DFT results

gaseous GeCl3(NHtBu), name: (tert-butylamino)trichlorogermane by binary-encounter-Bethe (BEB) theory on Hartree-Fock orbitals with an ωB97M-V threshold (remark: not checked against measurements) => total electron-impact ionization cross section Q_ion(10 eV) 0.0706 Å², total electron-impact ionization cross section Q_ion(12 eV) 0.333 Å², total electron-impact ionization cross section Q_ion(15 eV) 2.04 Å², total electron-impact ionization cross section Q_ion(20 eV) 7.44 Å², total electron-impact ionization cross section Q_ion(30 eV) 15.4 Å², total electron-impact ionization cross section Q_ion(50 eV) 22.2 Å²
gas-phase reaction CH3CHCHC(CH3)O → CH3C(O)CHCHCH2 + H by a collision-limit estimate on CCSD(T)//PBE0-D3(BJ) with Lindemann falloff (remark: not checked against measurements) => log10(k_max / s⁻¹) at 300 °C in 100 Pa N2, with k_max an upper bound on the rate constant -15.8